First-principles data

bare Ru(10-10), HfCl4 adsorbed on a full inhibitor layer of aniline (bound by aniline → C6H6N* + ½ H2; 3.3 per nm²), less one molecule per cell,, 0.92 nm² cell by transition-state theory on r2SCAN+rVV10 (remark: not checked against measurements; r2SCAN+rVV10's magnetism here may be an artefact; with estimated vibrations) => Arrhenius activation energy of molecular desorption (250 °C) 1.66 eV, log10 of the prefactor of molecular desorption in s⁻¹ (250 °C) 17.9, log10 of the rate constant of molecular desorption in s⁻¹ (150 °C) -1.9, log10 of the rate constant of molecular desorption in s⁻¹ (250 °C) 1.9, log10 of the rate constant of molecular desorption in s⁻¹ (350 °C) 4.4
bare (111) face of copper, tricarbonyl(trimethylenemethane)ruthenium adsorbed on a full inhibitor layer of HCOOH (bound by HCOOH → CHO2* + ½ H2; 6.7 per nm²), less one molecule per cell,, lateral cell area: 1.48 nm² by transition-state theory on rev-vdW-DF2//r2SCAN+rVV10 (remark: not checked against measurements; with estimated vibrations) => Arrhenius activation energy of molecular desorption (250 °C) 0.53 eV, log10 of the rate constant of molecular desorption in s⁻¹ (150 °C) 11.2, log10 of the rate constant of molecular desorption in s⁻¹ (250 °C) 12.5
amorphous SiO2 with 4.1 OH per nm², MoCl5 adsorbed on a full inhibitor layer of benzoic acid (bound by PhCOOH + OH* → C7H5O2* + H2O; 3.4 per nm²), less one molecule per cell,, 1.45 nm² cell by transition-state theory on HSE06-D3(BJ)//r2SCAN+rVV10 (remark: not checked against measurements; one patch of a glass that a learned potential made; the slab has a lower form; with estimated vibrations) => Arrhenius activation energy of molecular desorption (400 °C) 1.39 eV, log10 of the rate constant of molecular desorption in s⁻¹ (250 °C) 5.0, log10 of the rate constant of molecular desorption in s⁻¹ (400 °C) 8.0, log10 of the rate constant of molecular desorption in s⁻¹ (550 °C) 9.9
bare (110) face of tungsten, MoCl5 adsorbed on a full inhibitor layer of (3-aminopropyl)triethoxysilane (bound by APTES → SiC7H18NO2* + C2H5O*; 1.3 per nm²), lateral cell area: 1.48 nm² by transition-state theory on optB88-vdW//r2SCAN+rVV10 (remark: not checked against measurements; the adsorbed precursor is ionized, so this holds only at about one per cell; the reference layer relaxed to a lower form; with estimated vibrations) => Arrhenius activation energy of molecular desorption (400 °C) 2.36 eV, log10 of the rate constant of molecular desorption in s⁻¹ (250 °C) -5.9, log10 of the rate constant of molecular desorption in s⁻¹ (400 °C) -0.8, log10 of the rate constant of molecular desorption in s⁻¹ (550 °C) 2.4